Cu2ZnGeS4(001) [I-42m] with a WO3(001) [P4/nmm] overlayer by r2SCAN+rVV10 -> work of separation W_sep 0.48 J m-2, shortest nearest-neighbour distance across the interface 1.97 angstrom, interface dipole (ID) 1.79 eV